compound & symmetry & method & spin polarization of the current (negative for minority spin) [%] \\
\hline
LaYGe3 & C2221 & r²SCAN & 0.0 \\
Bi2ScU3Te3 & P63/mcm & r2SCAN+rVV10 & -15 \\
Y4Rh7Ge6 & Im-3m & r²SCAN & 0.0 \\
YSb & P63/mmc & r2SCAN+rVV10 & 0.0 \\